Computed values

the gas-phase reaction Al(CH3)3 + SiH(NH2)3 → AlH(CH3)2 + Si(CH3)(NH2)3 (second reactant: a molecular model of a hydride on nitride; surface modeled: silicon nitride) was studied in ωB97X-D3(BJ), where its new Al–H bond length in the first product equals 1.59 Å, its Mayer bond order (MBO) of the newly formed Al–H bond in the first product equals 0.94, its Hirshfeld partial charge on the Al atom of the first product equals 0.55 e, its Si-C bond length in the second product (bond formed by the reaction) equals 1.87 Å, its Mayer bond order of the new Si-C bond in the second product equals 1.12 and its net charge on Si in the second product from Hirshfeld population analysis equals 0.45 e.

Within ωB97X-D3(BJ), gaseous AlHCl2 (name: dichlorohydridoaluminium) is found to have an internuclear separation R(Al–H) of 1.560 Å, an aluminum–chlorine distance (centre to ligand) of 2.080 Å, a Cl–Al–Cl interatomic angle of 118 ° and a chlorine–aluminum–hydrogen angle of 121 °.

gaseous AlH2(SiMe3) was studied in PBE0-D3(BJ), where its d(Al-H), centre to ligand equals 1.595 Å, its d(Al-Si), centre to ligand equals 2.469 Å, its intrinsic atomic orbital charge on the central Al equals 0.50 e and its Bader charge of the central Al atom equals 2.08 e.

gaseous AlH2(iBu)⁺ (doublet, cation of: dihydrido(isobutyl)aluminium) was studied in ωB97X-D3(BJ), where its aluminum–hydrogen distance (centre to ligand) equals 1.559 Å, its aluminum–carbon distance (centre to ligand) equals 2.185 Å, its carbon–aluminum–hydrogen angle equals 107 ° and its H–Al–H interatomic angle equals 144 °.

gaseous AlH2(NiPr2) (name: (diisopropylamido)dihydridoaluminium) was studied in ωB97X-D3(BJ), where its aluminum–hydrogen distance (centre to ligand) equals 1.585 Å, its internuclear separation R(Al–N) equals 1.773 Å, its H–Al–H interatomic angle equals 122 °, its smallest ∠(H–Al–N) equals 117 ° and its ∠(H–Al–N)_max equals 121 °.

Within ωB97X-D3(BJ), gaseous AlH2(nPr)⁻ (doublet, anion of: dihydrido(propyl)aluminium) is found to have an aluminum–hydrogen distance (centre to ligand) of 1.641 Å, an aluminum–carbon distance (centre to ligand) of 2.023 Å, a smallest ∠(C–Al–H) of 110 °, a ∠(C–Al–H)_max of 111 ° and a H–Al–H interatomic angle of 111 °.

Within ωB97X-D3(BJ), the gas-phase abstraction AlH(CH3)2 + H → Al(CH3)2 + H2 is found to have a first reactant's reacting Al–H bond length of 1.59 Å, a MBO(Al–H) for the reacting bond in the first reactant of 0.94 and a q(Al) (Hirshfeld, reactant 1) of 0.55 e.

the transition state of the gas-phase ligand exchange SiHCl3 + AlI3 → SiCl3I + AlHI2 (singlet path) was studied in ωB97X-D3(BJ), where its length of the developing aluminum–hydrogen bond equals 1.70 Å and its MBO(Al···H) for the bond being formed equals 0.39.